Computed values

crystal; symmetry; case; theory; remark; ω_max(Γ) [1/cm]
SnSi3; P3m1; -2% uniaxial strain along [0001]; DFT (r2SCAN); without LO-TO splitting; 482
alpha-SrSiO3; C2/c, monoclinic; -0.8% biaxial strain parallel to (100); rigid-ion Morse (force field); without LO-TO splitting; 1017
AuIr2ScB2; Cmmm, orthorhombic; -; PET-OMat-S (machine-learned potential); without LO-TO splitting; 627
Ga2BaS2Se2; Cccm, orthorhombic; -; DFT (PBEsol); without LO-TO splitting; 363
Hf3PbO8; Immm; -3% biaxial strain in the (001) plane, other dimensions held; DFT (PBEsol); without LO-TO splitting; 833
NbLaSe4; C2/c, monoclinic; -; DFT (PBEsol); without LO-TO splitting; 269
Sc2CaO4; Fd-3m, cubic; -; DFT (PBEsol); without LO-TO splitting; 624
ordered Cd0.75Hg0.25TlCl; I-42m, tetragonal; -; DFT (r2SCAN); without LO-TO splitting; 112